DFT results

SiO2(101) (α-cristobalite, single SiOH: 4.9 nm⁻²), surface O atom (bonded to H, and to S of the adsorbate; accepting an H bond from O, donating an H bond to O; 0.5 Å above the adsorbate-free surface's top heavy atom) beside reacted atomic S (turned into HOS (with OH from the slab, on Si)), surface coverage 0.61 nm⁻²
functional: PBEsol ΔSCF on r2SCAN+rVV10 geometries
remark: its lab check passed, but had no case like this; other products may be lower
EB(O 1s) (adsorbate-free surface E_vac = 0, calibrated to one experimental line): 538.64 eV
binding energy offset of the oxygen 1s photoemission peak from the substrate's own peak: 0.70 eV

OH-terminated amorphous HfO2 (6.7 OH nm⁻²), surface O atom (bonded to H and Hf, and to C of the adsorbate; donating an H bond to O; 0.4 Å below the adsorbate-free surface's top heavy atom) beside intact adsorbed butanal, surface coverage 0.84 nm⁻²
functional: PBEsol ΔSCF on r2SCAN+rVV10 geometries
remark: its lab check passed, but had no case like this; one small patch, and a learned potential made the glass; a bond of the surface opens
EB(O 1s) (adsorbate-free surface E_vac = 0, calibrated to one experimental line): 537.49 eV
binding energy offset of the oxygen 1s photoemission peak from the substrate's own peak: 2.98 eV

hydroxylated bixbyite In2O3(111) surface with 3.4 bridging OH groups per nm², surface O atom (bonded to In, and to Hf of the adsorbate; accepting an H bond from O; 0.7 Å above the adsorbate-free surface's top heavy atom) beside the adsorbed product of the step O-H* + Hf(NEtMe)4 → O-Hf(NEtMe)3* + HNEtMe, surface coverage 0.56 nm⁻²
functional: PBEsol ΔSCF on r2SCAN+rVV10 geometries
remark: its lab check passed, but had no case like this; the product may have lower forms; less sure, as electrons probably drifted into a level that the hole pulls down
EB(O 1s) (adsorbate-free surface E_vac = 0, calibrated to one experimental line): 533.86 eV
binding energy offset of the oxygen 1s photoemission peak from the substrate's own peak: -0.20 eV

hydroxylated α-Al2O3(0001), with 15.3 bridging OH per nm², O atom (in C4H10AlO; bonded to C and Al; accepting an H bond from O) of the adsorbed product of the step O-H* + AlMe2(OiPr) → O-AlMe(OiPr)* + CH4, coverage 0.73 per nm²
functional: PBEsol ΔSCF on r2SCAN+rVV10 geometries
remark: its lab check passed, but had no case like this; the product may have lower forms
EB(O 1s) (adsorbate-free surface E_vac = 0, calibrated to one experimental line): 535.01 eV
binding energy offset of the oxygen 1s photoemission peak from the substrate's own peak: 0.67 eV

bare TiO2 anatase (101) surface, surface O atom (bonded to H and 2 Ti; level with the adsorbate-free surface's top heavy atom) beside reacted hexafluoroacetylacetone (enol) (split into C5HF6O2 (on Ti) and H (on O)), surface coverage 0.86 nm⁻²
functional: PBEsol ΔSCF on r2SCAN+rVV10 geometries
remark: its lab check passed, but had no case like this; other products may be lower
EB(O 1s) (adsorbate-free surface E_vac = 0, calibrated to one experimental line): 537.29 eV
binding energy offset of the oxygen 1s photoemission peak from the substrate's own peak: 1.63 eV

Ru(0001) (clean surface), O atom (in CH3O2S; bonded to S, and to Ru of the surface; one of 2 alike) of reacted MeSO3H (split into CH3O2S (on Ru) and OH (on Ru)), surface coverage 0.99 nm⁻²
functional: RPBE ΔSCF on r2SCAN+rVV10 geometries
remark: its lab check passed, but had no case like this; other products may be lower
BE(O 1s) relative to the Fermi edge with single-line experimental calibration: 530.92 eV

clean Si-Co-Si trilayer-terminated CoSi2(111), O atom (in C2H3O; bonded to C, and to Si of the surface) of reacted acetic acid (split into C2H3O (on Co and Si) and OH (on Si)), surface coverage 0.91 nm⁻²
functional: RPBE ΔSCF on r2SCAN+rVV10 geometries
remark: its lab check passed, but had no case like this; other products may be lower
BE(O 1s) relative to the Fermi edge with single-line experimental calibration: 531.71 eV

Si(100)-(2×1), with one OH and one H on each dimer, and every OH on the same side of the row, surface O atom (bonded to H and Si, and to In of the adsorbate; donating an H bond to O; level with the adsorbate-free surface's top heavy atom) beside intact adsorbed InMe3, coverage 0.85 per nm²
functional: HSE06 ΔSCF on r2SCAN+rVV10 geometries
remark: its lab check passed, but had no case like this
EB(O 1s) (adsorbate-free surface E_vac = 0, calibrated to one experimental line): 536.79 eV

TiN(001)/monoclinic ZrO2(010)/TiN(001) capacitor with excess oxygen (5.5 atoms/nm²), O atom (bonded to 1 Ti at 1.91 Å and 2 Zr at 2.07 to 2.14 Å; bonded to the added Ti; 4.3 Å into the monoclinic ZrO2(010) from the electrode's outer plane) at Ti on Zr's site (3.0 Å into the monoclinic ZrO2(010) from the electrode's outer plane) in a stack
functional: PBEsol ΔSCF on r2SCAN geometries
remark: atoms' shifts narrowly missed their lab check; one small model of the interface; the oxide's binding energies are probably too high
O 1s XPS peak position in binding energy (EF = 0, calibrated to one measured peak): 530.21 eV

OH-terminated m-ZrO2(-111) (4.5 bridging OH nm⁻²), surface O atom (bonded to H and 2 Zr; 0.3 Å below the surface's top heavy atom; one of 3 alike)
functional: PBEsol ΔSCF on r2SCAN+rVV10 geometries
remark: its lab check passed, but had no case like this
O 1s BE (vs. E_vac, one-point calibration to experiment): 536.25 eV
binding energy offset of the oxygen 1s photoemission peak from the substrate's own peak: 1.42 eV

bare Cu2O(111), surface O atom (bonded to 4 Cu; 1.1 Å below the surface's top heavy atom; one of 4 alike)
functional: HSE06 ΔSCF on r2SCAN+rVV10 geometries
remark: its lab check passed, but had no case like this; another termination may be more stable; the surface is metastable, as it has a lower form
O 1s BE (vs. E_vac, one-point calibration to experiment): 536.12 eV
binding energy offset of the oxygen 1s photoemission peak from the substrate's own peak: 0.45 eV

half-monolayer (2×1) phase of O in triply coordinated sites on Mo(110), surface O atom (bonded to 3 Mo, and to Hf of the adsorbate; 0.1 Å above the adsorbate-free surface's top heavy atom; one of 2 alike) beside intact adsorbed HfF4, surface coverage 0.89 nm⁻²
functional: r2SCAN ΔSCF on r2SCAN+rVV10 geometries
remark: its lab check passed, but had no case like this
BE(O 1s) relative to the Fermi edge with single-line experimental calibration: 530.64 eV